DFT results

Task: estimate the a calculation of effective masses (r²SCAN on HSE06's structure, without spin-orbit coupling) result for Cs2H6IrTl (space group Fm-3m).
Answer: absolute VBM offset between spin channels 0.00 eV and average effective mass of the heavier carrier (r2SCAN) 16.11 m_e

Q: What does a calculation of effective masses (r²SCAN on HSE06's structure, without spin-orbit coupling) give for chalcopyrite cadmium silicon arsenide?
A: The absolute VBM offset between spin channels is 0.00 eV and the average effective mass of the heavier carrier (r2SCAN) is 0.30 m_e.

Q: What does a calculation of effective masses (r²SCAN on HSE06's structure, without spin-orbit coupling) give for double perovskite LuO6SbSr2 (space group P21/c)?
A: The absolute VBM offset between spin channels is 0.00 eV.

Task: estimate the a calculation of effective masses (r²SCAN on HSE06's structure, without spin-orbit coupling) result for AgNa5S6Sb2 (space group Pm).
Answer: absolute VBM offset between spin channels 0.00 eV and average effective mass of the heavier carrier 1.21 m_e